First-principles data

SiO$_2$ on fully relaxed (001) Si$_{0.75}$Ge$_{0.25}$, Ge dangling bond (backed by three Si) (charge 0; spin moment 1 μB; 0.6 Å into the Si0.75Ge0.25 from the interface; nearest its centre are Ge at 0.0 Å, Si at 2.3 Å and Si at 2.4 Å) in a stack by PBEsol on HSE06 geometries (remark: atoms' shifts narrowly missed their lab check; one small model of the interface; the alloy is an ordered stand-in) → defect-induced initial-state Si 2p binding-energy shift averaged over 2 atoms 3.7 Å from the defect center -0.02 eV, initial-state shift in the 2p binding energy of one silicon atom caused by the defect centered 3.9 Å away 0.00 eV, defect-induced initial-state Si 2p binding-energy shift averaged over 3 atoms 4.0 Å from the defect center 0.00 eV, defect-induced initial-state O 1s binding-energy shift averaged over 2 atoms 4.0 Å from the defect center -0.01 eV, initial-state shift in the 2p binding energy of one silicon atom caused by the defect centered 4.1 Å away 0.00 eV
HfSiO$_4$ on (001) silicon, O vacancy (charge 0; 0.4 Å into the amorphous HfSiO4 from the interface; nearest its centre are Si at 1.3 Å, Hf at 1.6 Å and O at 2.1 Å) in a stack by PBEsol on HSE06 geometries (remark: atoms' shifts narrowly missed their lab check; one small model of the interface) → initial-state shift in the 2p binding energy of one silicon atom caused by the defect centered 3.9 Å away 0.05 eV, initial-state shift in the 2p binding energy of one silicon atom caused by the defect centered 4.1 Å away -0.10 eV, initial-state shift in the 1s binding energy of one oxygen atom caused by the defect centered 4.1 Å away -0.05 eV, initial-state shift in the 4f binding energy of one hafnium atom caused by the defect centered 4.1 Å away 0.06 eV
monoclinic HfO$_2$(001) film on an amorphous SiO$_2$ substrate, O vacancy (charge 0; 6.2 Å into the amorphous SiO2 from the interface; nearest its centre are Si at 1.3 Å, Si at 1.4 Å and O at 2.2 Å) in a stack by PBEsol on HSE06 geometries (remark: atoms' shifts narrowly missed their lab check; one small model of the interface) → initial-state shift in the 2p binding energy of one silicon atom caused by the defect centered 1.3 Å away -0.26 eV, initial-state shift in the 2p binding energy of one silicon atom caused by the defect centered 1.4 Å away -0.32 eV, initial-state shift in the 1s binding energy of one oxygen atom caused by the defect centered 2.2 Å away 0.05 eV, defect-induced O 1s BE shift without final-state effects (one atom 2.3 Å from the defect center, lower signed value of the 2 site types there) 0.00 eV, initial-state O 1s core-electron binding energy shift (ΔCEBE) induced by the defect on one atom lying 2.3 Å from its centre, the higher in value of 2 classes at that radius 0.08 eV, initial-state shift in the 1s binding energy of one oxygen atom caused by the defect centered 2.4 Å away 0.04 eV
SiO2 on Si(001) under 1.5% biaxial compression, Si vacancy (charge -1; spin moment 1 μB; 7.7 Å into the Si from the interface; nearest its centre are Si at 1.2 Å, Si at 2.1 Å and Si at 2.1 Å) in a stack by PBEsol on HSE06 geometries (remark: atoms' shifts narrowly missed their lab check; one small model of the interface) → change in Si 2p binding energy on introducing the defect (initial-state model, 2-atom average for the lower-valued of 2 kinds of site 3.6 Å from the defect centre) -0.16 eV, initial-state Si 2p core-electron binding energy shift (ΔCEBE) induced by the defect on one atom lying 3.6 Å from its centre, the higher in value of 2 classes at that radius -0.09 eV, defect-caused initial-state shift of the Si 2p binding energy averaged over the 2 atoms 3.8 Å from the defect's center that form the 3rd highest-valued of 3 sorts there -0.39 eV, defect-induced ΔE$_B$(Si 2p) (initial state, one atom 3.8 Å from the defect center, 2nd highest of 3 distinct values there) -0.35 eV, initial-state Si 2p binding-energy shift caused by the defect (mean over 2 atoms 3.8 Å from the defect's centre, the highest in value of 3 sorts there) -0.29 eV, initial-state shift in the 2p binding energy of one silicon atom caused by the defect centered 3.9 Å away -0.43 eV